compound & space group & theory & frequency of the highest polar LO mode [cm^-1] \\
\hline
Sr$_{2}$NbVO$_{6}$ & C2/m & r²SCAN+U and HSE06 & 776 \\
BaTi$_{3}$(BO$_{3}$)$_{4}$ & C2 & r²SCAN+U and HSE06 & 1460 \\
Ba$_{3}$Sn$_{2}$P$_{4}$ & P2$_{1}$/c & r²SCAN and r²SCAN+rVV10 & 336 \\
CaAl$_{2}$Ge$_{2}$O$_{8}$ & P$\bar{3}$ & r²SCAN & 1152 \\
Sc$_{2}$TiO$_{5}$ & Cmc2$_{1}$ & r²SCAN & 857 \\
Y$_{6}$ZnGe$_{2}$S$_{14}$ & P3 & r²SCAN & 434 \\
BaAg$_{2}$SiSe$_{3}$S & P1 & r²SCAN and r²SCAN+rVV10 & 517 \\
Sr3CrSbO7 & I4mm & r²SCAN+U and HSE06 & 813 \\
paraelectric SbSI & Pnma & r²SCAN and r²SCAN+rVV10 & 331 \\
barium superoxide & P2$_{1}$/c & r²SCAN and HSE06 & 1216 \\
kieserite-type FeSO$_{4}$·H$_{2}$O & - & r²SCAN+U and HSE06 & 3490 \\
Rb$_{2}$Li$_{2}$SiO$_{4}$ & P$\bar{1}$ & r²SCAN & 996 \\